DFT results

PdCu2 (space group C2/m, no. 12), +1.2% uniaxial strain along [100]
functional: MACE-MPA-0 (machine-learned potential)
energy relative to the unstrained cell: 0.555 meV/atom
uniaxial stress, positive in tension: 1.146 GPa

Rh2Ni3 (space group Immm), -1% biaxial strain in the (100) plane
functional: SevenNet-l3i5 (machine-learned potential)
energy relative to the unstrained cell: 2.759 meV/atom
mean in-plane stress, positive in tension: -3.536 GPa

Mg3CdTe4 (space group P-43m, no. 215), -0.5% uniaxial strain along [111]
functional: PET-MAD-S 1.6 (machine-learned potential)
energy relative to the unstrained cell: 0.099 meV/atom
uniaxial stress, positive in tension: -0.209 GPa

CsCl-type barium telluride, -0.5% biaxial strain in the (001) plane
functional: PET-OMAD-S (machine-learned potential)
energy relative to the unstrained cell: 0.507 meV/atom
mean in-plane stress, positive in tension: -0.442 GPa

beta-lead dioxide, -0.75% uniaxial strain along [100]
functional: DFT-LDA
energy relative to the unstrained cell: 0.098 meV/atom
uniaxial stress, positive in tension: -0.315 GPa

hexagonal zinc sulfide, +6.75% shear strain between [1-100] and [0001]
functional: PET-OMat-S+D3(BJ) (machine-learned potential)
energy relative to the unstrained cell: 7.753 meV/atom
shear stress: 1.862 GPa

cubic gallium nitride, +1.5% uniaxial strain along [111]
functional: r2SCAN meta-GGA
energy relative to the unstrained cell: 2.938 meV/atom
uniaxial stress, positive in tension: 5.613 GPa

beta-lithium aluminide, +0.75% biaxial strain in the (110) plane
functional: PET-MAD-S 1.6 (machine-learned potential)
energy relative to the unstrained cell: 0.587 meV/atom
mean in-plane stress, positive in tension: 0.828 GPa

Ru2Ge3 (space group P-4c2), +3% biaxial strain in the (001) plane
functional: PET-OMat-S (machine-learned potential)
energy relative to the unstrained cell: 27.44 meV/atom
mean in-plane stress, positive in tension: 8.826 GPa

FeCo2Ga (space group Fm-3m, no. 225), +2.4% biaxial strain in the (001) plane
functional: PET-OMat-S (machine-learned potential)
energy relative to the unstrained cell: 8.941 meV/atom
mean in-plane stress, positive in tension: 5.164 GPa

In4NAs3 (space group Amm2, no. 38), -1.5% biaxial strain in the (001) plane
functional: MACE-MPA-0 (machine-learned potential)
energy relative to the unstrained cell: 2.112 meV/atom
mean in-plane stress, positive in tension: -0.890 GPa

InAlP2 (space group P-4m2, no. 115), +0.5% biaxial strain in the (110) plane
functional: DFT (PBEsol)
energy relative to the unstrained cell: 0.369 meV/atom
mean in-plane stress, positive in tension: 0.518 GPa

Pd3Si2 (space group R-3m, no. 166), +2.4% biaxial strain in the (0001) plane
functional: r2SCAN meta-GGA
remark: doubtful
energy relative to the unstrained cell: 9.894 meV/atom

In6WO12 (space group R-3, no. 148), +3% biaxial strain in the (0001) plane
functional: r2SCAN meta-GGA
energy relative to the unstrained cell: 17.17 meV/atom
mean in-plane stress, positive in tension: 7.039 GPa

lead telluride (space group P63/mmc, no. 194), +1.6% uniaxial strain along [11-20], other dimensions held
functional: r2SCAN meta-GGA
energy relative to the unstrained cell: 1.566 meV/atom
uniaxial stress, positive in tension: 0.878 GPa

cubic diamond (carbon), -2.4% biaxial strain in the (110) plane
functional: MS0
energy relative to the unstrained cell: 28.58 meV/atom
mean in-plane stress, positive in tension: -34.69 GPa

CsBrF2 (space group R-3m, no. 166), +0.75% biaxial strain in the (0001) plane
functional: MACE-MPA-0 (machine-learned potential)
energy relative to the unstrained cell: 0.089 meV/atom
mean in-plane stress, positive in tension: 0.078 GPa

Na2Bi2O2SSe (space group P4mm, no. 99), +0.75% uniaxial strain along [001]
functional: DFT-LDA
energy relative to the unstrained cell: 0.233 meV/atom
uniaxial stress, positive in tension: 0.534 GPa

Ga3P2As (space group P3m1), -1.5% biaxial strain in the (0001) plane
functional: WC
energy relative to the unstrained cell: 5.671 meV/atom
mean in-plane stress, positive in tension: -2.883 GPa

MgBeZnSe3 (space group P3m1, no. 156), +1.2% shear strain between [1-100] and [0001]
functional: MACE-MPA-0+D3(BJ) (machine-learned potential)
energy relative to the unstrained cell: 0.168 meV/atom
shear stress: 0.203 GPa

KNa2POS3 (space group Cm), +3% biaxial strain in the (001) plane
functional: r2SCAN meta-GGA
energy relative to the unstrained cell: 3.088 meV/atom
mean in-plane stress, positive in tension: 0.416 GPa

CdHg5S2Se4 (space group P1, no. 1), +1% biaxial strain in the (001) plane, other dimensions held
functional: PET-MAD-S 1.6 (machine-learned potential)
energy relative to the unstrained cell: 2.038 meV/atom
mean in-plane stress, positive in tension: 1.086 GPa

CdSnPAs (space group I212121, no. 24), +2% biaxial strain in the (100) plane, other dimensions held
functional: DFT (PBEsol)
energy relative to the unstrained cell: 8.252 meV/atom
mean in-plane stress, positive in tension: 2.388 GPa

CuAuSn (space group I4/mmm, no. 139), +1.5% uniaxial strain along [110]
functional: MACE-MPA-0 (machine-learned potential)
energy relative to the unstrained cell: 0.710 meV/atom
uniaxial stress, positive in tension: 0.777 GPa